First-principles data

When a neutral Mg vacancy (VMg) in MgPd4In3 in I4/mmm (32-atom supercell) is calculated with r2SCAN+D3(BJ)-ATM, the mean density of states in a window of roughly ±0.4 eV centred on E_F is 0.354 states/eV per atom.